Calculated properties

We ran PBE+D3(BJ) on In₄TeSeS₂ (P3m1, No. 156) and found that its shear modulus (Hill average) is 15.27 GPa, its Young's modulus (Hill average) is 38.62 GPa, its elastic constant C11 is 63.12 GPa, its elastic constant C12 is 21.08 GPa, its elastic constant C13 is 13.90 GPa and its elastic constant C33 is 34.58 GPa.
We ran DFT (PBEsol) on neutral antisite Na on the Nb sublattice in NbTaNa$_{2}$O$_{6}$ (R$\bar{3}$) (40-atom cell, μ$_{i}$ = μ$_{i}$(pure element)) and found that its formation energy is 13.7 eV.
We ran r2SCAN+D3(BJ) on a two-dimensional crystal of indium(II) telluride (InTe) (P6$_{3}$/mmc) (layer count 2) and found that its cleavage energy is 0.2 J/m2.
We ran rVV10 on ReMo$_{3}$Te$_{8}$ (Pmm2) and found that its density of states within about 0.4 eV of the Fermi level is 0.257 states/eV per atom.
When the (010) PdPtGeSi surface (P2$_{1}$/m) (7.2 Å thin film) is calculated with DFT-LDA, the work function is 4.8 eV.
We ran DFT (PBEsol) on the (11$\bar{2}$0) CdAu surface (R$\bar{3}$m) (9.0 Å thin film) and found that its surface energy is 0.8 J/m2.
When bulk GeO2 (hexagonal, quartz type, P3121) is measured, the band gap is 6.6 eV. We ran HSE06 hybrid DFT on the (0001) alpha-quartz germanium oxide surface (5.8 Å thin film) and found that its theoretical band gap is 3.5 eV.
We ran DFT (PBEsol) on the (110) Ni$_{2}$Fe surface (Pmmm) (8.1 Å thin film) and found that its work function is 5.1 eV.